Simulation summary

gaseous La(NMe2)2(OH), name: bis(dimethylamido)(hydroxo)lanthanum; ωB97X-D3(BJ); zero-point energy 4.732 eV
gaseous MoF5(NiPr2)⁻, doublet, anion of: (diisopropylamido)pentafluoromolybdenum; ωB97X-D3(BJ); zero-point energy 5.651 eV
gaseous Cr(CO)4(CNMe), name: tetracarbonyl(methyl isocyanide)chromium; ωB97X-D3(BJ); zero-point energy 2.236 eV
gaseous LaCl3(PMe3)⁺, doublet, cation of: trichloro(trimethylphosphine)lanthanum; ωB97X-D3(BJ); zero-point energy 3.204 eV
gaseous Cr(C2Me2)(CO)4, name: (2-butyne)tetracarbonylchromium; ωB97X-D3(BJ); zero-point energy 3.324 eV
gaseous NbCl4(OiPr)⁻, doublet, anion of: tetrachloro(isopropoxo)niobium; ωB97X-D3(BJ); zero-point energy 2.816 eV
gaseous Pt(OH)(dmap)⁺, doublet, cation of: (1-dimethylamino-2-propoxo)(hydroxo)platinum; ωB97X-D3(BJ); zero-point energy 5.172 eV
gaseous ZrCl3(NiPr2)⁺, doublet, cation of: trichloro(diisopropylamido)zirconium; ωB97X-D3(BJ); zero-point energy 5.423 eV
gaseous Cu(acac)(PMe3)⁺, doublet, cation of: (acetylacetonato)(trimethylphosphine)copper; ωB97X-D3(BJ); zero-point energy 6.255 eV
gaseous BMe2(dmp), name: (3-dimethylaminopropyl)dimethylborane; ωB97X-D3(BJ); zero-point energy 6.832 eV
gaseous Te(NH2)(OtBu)⁺, doublet, cation of: amido(tert-butoxo)tellurium; ωB97X-D3(BJ); zero-point energy 4.116 eV
gaseous NbCl5(OMe2)⁻, doublet, anion of: pentachloro(dimethyl ether)niobium; ωB97X-D3(BJ); zero-point energy 2.416 eV
gaseous CuF(hfac)⁻, singlet, anion of: fluoro(hexafluoroacetylacetonato)copper; ωB97X-D3(BJ); zero-point energy 1.849 eV
gaseous VPhCl3, name: trichloro(phenyl)vanadium; ωB97X-D3(BJ); zero-point energy 2.596 eV
gaseous Sc(NH2)(NEtMe)2, name: amidobis(ethylmethylamido)scandium; ωB97X-D3(BJ); zero-point energy 6.678 eV
gaseous W(CO)5(SMe2)⁻, doublet, in loosely held pieces, anion of: pentacarbonyl(dimethyl sulfide)tungsten; ωB97X-D3(BJ); zero-point energy 3.191 eV
gaseous CoH(iPr-amd)⁺, quintet, cation of: (N,N'-diisopropylacetamidinato)hydridocobalt; ωB97X-D3(BJ) (remark: a ground state's spin is unsure); zero-point energy 6.831 eV
gaseous BCpMe2⁺, doublet, cation of: (cyclopentadienyl)dimethylborane; ωB97X-D3(BJ); zero-point energy 4.374 eV
gaseous La(NH2)(NMe2)2, name: amidobis(dimethylamido)lanthanum; ωB97X-D3(BJ); zero-point energy 5.039 eV
gaseous MoO2Cl2(thf)⁺, doublet, in loosely held pieces, cation of: dichlorodioxo(tetrahydrofuran)molybdenum; ωB97X-D3(BJ); zero-point energy 3.411 eV
gaseous ZrF4(AsH3)⁻, doublet, in loosely held pieces, anion of: (arsine)tetrafluorozirconium; ωB97X-D3(BJ); zero-point energy 0.827 eV
gaseous Sn(OH)(iPr-amd)⁻, doublet, anion of: (N,N'-diisopropylacetamidinato)(hydroxo)tin; ωB97X-D3(BJ) (remark: the ion is at best metastable); zero-point energy 6.980 eV
gaseous Cr(C2H4)(CO)5⁻, doublet, in loosely held pieces, anion of: pentacarbonyl(ethylene)chromium; ωB97X-D3(BJ); zero-point energy 2.547 eV
gaseous SbCl3(NHMe2)⁺, doublet, in loosely held pieces, cation of: trichloro(dimethylamine)antimony; ωB97X-D3(BJ); zero-point energy 2.599 eV